Calculated properties

formula, space group, case, method, remark, result, experiment
CH3C(O)2CHC(CH2)O* + O* → CH3C(O)2CC(CH2)O* + OH* step on the (111) surface of Mo, -, -, rev-vdW-DF2, not checked against measurements, "reaction energy relative to isolated adsorbed species, without coadsorbate interactions 0.53 eV", -
HfZrO4, Pc, "Sc on Hf's site next to a vacancy of O, on the O site with 2 Hf + 1 Zr neighbours at a mean 2.11 Å, net spin 0 μB at charge +1 and 1 μB at charge 0", HSE06, the host also self-traps holes; such values missed their lab check, "spectral width of the emission at T = 0 K (h⁺ capture, initial q = 0) 0.52 eV", -
interstitial Fe in amorphous Si3N4, -, "charge state 0, averaged over the lowest-energy site in each cell", DD-PBE0 on r²SCAN geometries, not checked against measurements; a learned potential made the glass; the guest binds to a flaw of the glass in some cells; charge or spin leaves the guest in some cells; an electronic state is unsure, solution energy referenced to the isolated Fe atom -2.52 eV, -
hafnium(IV) carbide, Fm-3m, "vacancy-assisted Sc migration, Hf-site substitutional–vacancy pair, vacancy also on the Hf site", r2SCAN, this method missed its lab check; a lower path may be missing, Q at fixed vacancy concentration 5.02 eV, -
reaction Rh(hfac)(CO)2* → Rh(CO)2* + hfac* on Rh(211) precovered with 5.6 CH3 per nm², -, "1.78 nm² cell, hfac: hexafluoroacetylacetonate", rev-vdW-DF2, "this method missed its lab check on clean surfaces' barriers; a lower path may have been missed; only an estimate, as no saddle converged; DFT didn't follow the whole path", "activation energy (Ea) relative to the adsorbed reactant state 0.69 eV; transition-state level on the energy profile, with the gas-phase reactant as zero -1.18 eV", -
amorphous SiO2 surface bearing 1.4 free OH groups per square nanometer, -, "etch step (*O)SiF3 + HCl(g) → *OH + SiClF3(g) (HCl breaking the last Si-O back bond; once the site has reacted with 2 HF), surface Si with pre-reaction bonds to F of 1.56, 1.57 and 1.58 Å and to O of 1.59 Å, of which the 1.59 Å one breaks, lateral cell area 1.45 nm²", transition-state theory on HSE06-D3(BJ)//r²SCAN+rVV10 with a CCSD(T) cluster correction, "r2SCAN+rVV10 missed its lab check on barriers; one patch of a glass that a learned potential made; one site of one small amorphous model; the surface is metastable, as it has a lower form", log10 of the forward rate per vacant site (s⁻¹) from the gas at a reactant partial pressure of 1 Torr and 25 °C -18.4; log10 of the forward rate per vacant site (s⁻¹) from the gas at a reactant partial pressure of 1 Torr and 250 °C -9.7; log10 of the forward rate per vacant site (s⁻¹) from the gas at a reactant partial pressure of 1 Torr and 600 °C -5.0; decadic logarithm of the barrier-crossing rate constant in s⁻¹ from the adsorbed state at 25 °C -14.1; decadic logarithm of the barrier-crossing rate constant in s⁻¹ from the adsorbed state at 250 °C -3.1; decadic logarithm of the barrier-crossing rate constant in s⁻¹ from the adsorbed state at 600 °C 2.8, -
amorphous In-Ga-Zn oxide (In:Ga:Zn = 3:2:1), -, "O atom (bonded to 2 Ga and 1 Zn; 2.95 Å from the defect) at interstitial H (charge +1; as a hydroxyl; nearest metals Ga at 2.5 Å, In at 2.6 Å, In at 2.7 Å, In at 2.8 Å and In at 2.8 Å)", r2SCAN, "not checked against measurements; a learned potential made the glass; without the cell's charged background, about 0.2 eV higher per unit of positive charge; with the core hole its sign may differ", initial-state O 1s core-level binding energy shift relative to the O average in the defect-free film -0.20 eV; defect-induced initial-state shift in the O 1s binding energy of the same atom -0.17 eV, -
diamond cubic elemental silicon, -, "Te_Si-C_Si associate, charge +1, spin 1/2, about C3v symmetry, nucleus: Si with 4 Si at 2.35 to 2.36 Å, 8.29 Å from the atom with the most spin, mean of 3 alike", DD-PBE0 on HSE06 geometries, sensitive to the k-mesh, N↑ − N↓ in the atom's Voronoi cell 0.005 electrons, -
amorphous ternary oxide containing gallium and zinc in a mole ratio of 5 to 1, -, "O atom (bonded to 3 Ga; 3.26 Å from the defect) at interstitial H (charge -1; as a hydroxyl; nearest metals Ga at 2.4 Å, Ga at 2.6 Å, Zn at 2.6 Å, Ga at 2.7 Å and Zn at 2.9 Å)", HSE06 on r²SCAN geometries, such values missed their lab check; a learned potential made the glass; metals trap two of the electrons; includes a lasting rearrangement of the glass, ¹⁷O quadrupolar coupling constant C_Q 5.51 MHz, -
a-GeO2, -, "reaction Ge-O + HBr → Ge-Br + H-O of one molecule with one Ge-O bond, one typical bond, r = 1.75 Å, θ(Ge–O–Ge) = 135°, nearest neighbors of attacked Ge: 4 O, of leaving O: 2 Ge", transition-state theory on r²SCAN+rVV10, "not checked against measurements; a learned potential made the glass; other bonds change too; the highest of 2 saddles; rough, as the saddle's unstable mode wasn't resolved; the attacked bond doesn't fully break; no tunnelling or back reaction", "lg A at 25 °C (prefactor A in s⁻¹, incl. ZPVE contribution) 9.3; log10 rate coefficient (s⁻¹, molecule already at the bond, 400 °C) 2.6; log10 of the rate in s⁻¹, normalized per bond, at the equilibrium gas loading for 1 bar and 400 °C -0.6; lg A at 400 °C (prefactor A in s⁻¹, incl. ZPVE contribution) 10.1; log10 rate coefficient (s⁻¹, molecule already at the bond, 900 °C) 6.0; log10 of the rate in s⁻¹, normalized per bond, at the equilibrium gas loading for 1 bar and 900 °C 1.7", -
boron monoarsenide, F-43m, "hydrostatic stress fixed at σh = 2 GPa, tensile", r2SCAN, -, lattice parameter a 4.810 Å, BAs (F-43m) at ambient pressure: a = 4.777 Å
"Pca2₁ HfO2 with 6.25% La on cation sites, compensated by vacancies on 1.56% of O sites", -, "(111) film with εxx = εyy = -3% in the film plane, one Hf30La2O63 SQS supercell, homogeneous reversal via space group Pbcm, O atoms traversing the cation planes", r²SCAN+rVV10, not checked against measurements, "transition-state energy for polarization switching, relative to the initial polar state 126.5 meV per formula unit; relative energy of the reversed state (initial state = 0, dopants not redistributed) 14.5 meV per formula unit; spontaneous polarisation along c, taken as half the switched charge 63.0 μC cm⁻²; out-of-plane spontaneous polarization 38.1 μC cm⁻²", -
"amorphous Si2N2O with surface NH2 (1.7 nm⁻²), OH (3.4 nm⁻²) and NH (3.4 nm⁻²)", -, "band of the O-H stretch of weakly hydrogen-bonded OH bonded to Si (one mode per cell), 1.2 nm² surface cell", rev-vdW-DF2, "one small patch, and a learned potential made the glass", average length of the stretching bonds 0.978 Å, -
monoclinic hafnium dioxide, -, "vanadium dopant on a Hf site, charge +2, spin 1/2, about C1 symmetry, nucleus: Hf with 7 O at 2.01 to 2.29 Å, 2.14 Å from the atom with the most spin", PBEsol on HSE06 geometries, "hardly checked against measurements for such a metal; a lower, rearranged state exists; the isotropic part lacks core polarization", A_iso(¹⁷⁷Hf) -13.0 MHz; axial part (A∥ − A_iso)/2 of the ¹⁷⁷Hf hyperfine tensor -0.56 MHz, -
O interstitial near the amorphous HfO2/monolayer WS2 interface, -, "host a-HfO2, depth from interface 2: 3.7 Å, bonded neighbors: 2 Hf at q = 0, 4 Hf at q = -2", r²SCAN+rVV10, one site in one model; shallow levels aren't counted; includes a wider rearrangement of the stack; the defect moves or rebonds away from this site; its depth differs with its charge, equilibrium charge state at EF = E_VBM of monolayer WS2 0.00 e; q_stable (EF = E_CBM of monolayer WS2) -2 e, -
tetragonal P4mm PbZr0.5Ti0.5O3(001) ferroelectric capacitor with Rh(001) electrodes under short-circuit boundary conditions, -, "16 cation planes thick, ending in (Zr,Ti)O2 below and PbO above, ordered alloy, fcc Rh strained to fit the film, single domain", PBEsol with a finer k-mesh on r²SCAN+rVV10 geometries, not checked against measurements; the electrode is strained by up to 6.0%; an interface reacted, energy of the up-polarized state relative to the down-polarized state -0.74 J m-2, -
amorphous oxide with a metal composition of In:Ga:Zn = 1:3:6, -, O atom (of those within 4 Å) whose 1s level changes most at an O vacancy holding two H (charge 0), LAK ΔSCF on r²SCAN geometries, not checked against measurements; a learned potential made the glass; some sites include a lasting rearrangement of the glass, "average O 1s binding energy shift of 8 sites with respect to the O average in the defect-free film 0.13 eV; minimum ΔEB(O 1s) over 8 sites, referenced to the mean for O in the defect-free film -0.62 eV; O 1s core-level shift (CLS) from the mean O 1s BE of the defect-free film, maximum across 8 sites 0.65 eV; 1σ width of the O 1s core-level shift (CLS) distribution for 8 sites 0.44 eV", -
reaction Al(C2H5)(EtCp)* → Al(C2H5)* + (EtCp)* on Al/Ir-terminated IrAl(110), -, -, harmonic transition-state theory on r²SCAN+rVV10//rev-vdW-DF2, "the same calculation in rev-vdW-DF2 missed its lab check on barriers; an adsorbate's ring lies on the surface, and has nearly left its metal", log10 of the forward rate coefficient in s⁻¹ at 200 °C 8.6; log10 of the forward rate coefficient in s⁻¹ at 300 °C 9.5; log10 of the forward rate coefficient in s⁻¹ at 400 °C 10.1, -
Ca (single atom) / free-standing pristine 1L 1H-MoSe2, -, at the relaxed adatom position, r²SCAN+rVV10, the spin state depends on the k-mesh, Hirshfeld magnetic moment of Ca 0.57 Bohr magnetons; M_tot 2 Bohr magnetons, -
hafnium(III) nitride, Fm-3m, "Ar_i, Ar_N plus the displaced N atom, 1 bar Ar atmosphere, compound formation excluded", PBEsol on rescaled r²SCAN geometries, "not checked against measurements; the small cell strains the interstitial, raising its energy", "log₁₀ ceq (dissolved Ar atoms per host atom, T = 100 °C) -190.0; log₁₀ ceq (dissolved Ar atoms per host atom, T = 400 °C) -108.3; log₁₀ ceq (dissolved Ar atoms per host atom, T = 800 °C) -70.4", -
N replacing O near the interface of an amorphous HfO2 layer on amorphous InGaZn4O7, -, "interface 2, depth 4.0 Å into a-InGaZn4O7, CN(Ga) = 1, CN(Zn) = 2", TASK, one site in one model; the glass itself may hold the carrier; includes a wider rearrangement of the stack; not converged with the cell's size; an unsure charge correction; the same calculation in HSE06 missed its lab check, "E(+5/+2) − EV, with EV of amorphous InGaZn4O7 0.72 eV", -
amorphous ternary oxide containing gallium and zinc in a mole ratio of 1 to 1, -, "Zn atom (bonded to 5 O; 3.53 Å from the defect) at interstitial H (charge -1; as H on metal; nearest metals Zn at 1.6 Å, Zn at 1.8 Å, Ga at 3.1 Å, Ga at 3.2 Å and Zn at 3.3 Å)", HSE06 on r²SCAN geometries, such values missed their lab check; a learned potential made the glass; usually not the lowest form at this charge, QCC C_Q for Zn-67 17.5 MHz, -
bare Ir(111), -, "band of the rock of CH3 bonded to N (the highest in wavenumber of 3 such; one mode per cell) at the reacting site before the step SiMe3* → SiMe2* + Me* (earlier: SiMe3(NMe2) dissociates at its bond to NMe2), 1.0 nm² cell", rev-vdW-DF2, such values missed their lab check in r2SCAN+rVV10, harmonic frequency 1153 cm^-1, -
Bi on Ta's site in amorphous TaC, -, mean over sites, PBEsol on r²SCAN geometries, not checked against measurements; a learned potential made the glass; some hops don't start from their lowest state; some hops differ from the host atom's; only 1 site gave a value; sites were chosen for an easy hop of the host's atom, "ΔQ relative to Ta self-diffusion (ΔEm − Eb, vacancy mechanism, Eb > 0 for attraction) -1.92 eV", -
titanium aluminum nitride Ti2AlN, P6_3/mmc, Pd_N, PBEsol on r²SCAN geometries, not checked against measurements, "heat of solution of palladium (references: bulk Pd, N2) 8.01 eV", -
"4H-SiC(11-20), clean before adsorbing 0.9 O nm⁻²", -, "reaction 1/2 O2(g) → O(surface), 1.07 nm² supercell", r²SCAN+rVV10, "this method missed its lab check on metals; a rebuilt layer, which a real surface needn't reach; this coverage is unstable against its neighbours, or a lower structure was missed", "coverage-averaged reaction energy, 0 → this coverage -2.87 eV", -
"hydroxylated α-Al2O3(0001), with 15.3 bridging OH per nm²", -, "reaction O-H* + Al(OMe)3 → O-Al(OMe)2* + MeOH (first ligand exchange), 1.37 nm² cell", RPBE//r²SCAN+rVV10, r2SCAN+rVV10 missed its lab check on barriers, forward barrier from the adsorbed state 0.31 eV; ΔE‡ relative to separated reactants -0.77 eV; E(TS) − E(adsorbed products) 0.17 eV, -
transition state of the gas-phase abstraction Ta((CH3)3CN)(N(CH3)2)3 + OH → Ta(CH3C(CH2)(CH3)N)(N(CH3)2)3 + H2O, -, along the doublet reaction coordinate, ωB97X-D3(BJ), -, r(C–H) for the bond being broken 1.22 Å; Mayer bond order of the breaking C–H bond 0.68; incipient O–H bond distance 1.32 Å; Mayer bond order of the forming O-H bond 0.38, -
amorphous In-Ga oxide (In:Ga = 1:1), -, "Ga atom (bonded to 4 O; 2.73 Å from the defect) at interstitial H (charge -1; as a hydroxyl; nearest metals Ga at 2.3 Å, In at 2.6 Å, In at 2.7 Å, Ga at 2.7 Å and Ga at 2.7 Å)", HSE06 on r²SCAN geometries, "such values missed their lab check; a learned potential made the glass; metals trap two of the electrons, and in HSE06 such forms are almost never as stable as charge +1; includes a lasting rearrangement of the glass", ⁷¹Ga C_Q 24.6 MHz, -
cubic yttrium(III) oxide, Ia-3, "N_O-Al_Y associate, charge 0, spin 1/2, on the Y site with 6 O at a mean 2.28 Å, about C1 symmetry, nucleus: Al with 3 O at 1.84 to 1.88 Å and 1 N at 1.95 Å, part of the defect, 1.95 Å from the atom with the most spin", DD-PBE0 on HSE06 geometries, -, ²⁷Al quadrupolar coupling constant -5.65 MHz; N↑ − N↓ in the atom's Voronoi cell -0.005 electrons, -
C2H5 on Ru(0001) precovered with 1.3 ethylbenzene molecules per nm², -, "1.59 nm² cell, PhEt: ethylbenzene", optB88-vdW//rev-vdW-DF2, the same calculation in rev-vdW-DF2 missed its lab check on clean surfaces; the clean surface's cell may differ in width, adsorption energy penalty vs. the clean surface (positive = weaker binding) 0.17 eV, -
amorphous ternary oxide containing indium and zinc in a mole ratio of 2 to 1, -, "In atom (neighbours O at 2.01, 2.04, 2.08, 2.22 and 2.34 Å; nearest metal In at 3.23 Å; 3.64 Å from the defect) at an O vacancy (charge +2; the missing O was bonded to 4 In and 1 Zn; nearest metals Zn at 2.3 Å, In at 2.4 Å, In at 2.4 Å, In at 2.5 Å and In at 2.8 Å)", LAK ΔSCF on r²SCAN geometries, "not checked against measurements; a learned potential made the glass; includes a lasting rearrangement of the glass; without the cell's charged background, about 0.2 eV higher per unit of positive charge", In 3d BE shift vs. mean In BE of the defect-free film -0.16 eV, -